Formula; System; Theory; Remark; log10 uptake-rate ratio, Ru(0001) over TiO₂, at 250 °C (lower bound); log10 uptake-rate ratio, Ru(0001) over TiO₂, at 350 °C (lower bound); Upper bound on log10 of the uptake-rate ratio, Ru(0001) to TiO₂, at 250 °C; Upper bound on log10 of the uptake-rate ratio, Ru(0001) to TiO₂, at 350 °C
Ru(0001) (clean) vs. a-TiO₂ (4.1 OH nm⁻²); "initial uptake of tricarbonyl(trimethylenemethane)ruthenium after the inhibitor trimethoxy(propyl)silane (100 Pa; a layer with a one-molecule gap in each cell wherever it stays), precursor pressure of 10 Pa"; transition-state theory on r²SCAN+rVV10 (no better than guessing on published processes); "this method missed its lab check on sticking probabilities; first steps on ideal surfaces, not a film's selectivity; one patch of a glass that a learned potential made; the limits are for a further step that takes 1 s or no time; this approach missed its lab check on selectivity; uptake on Ru(0001) may be too high"; 9.8; 9.0; 12.0; 12.9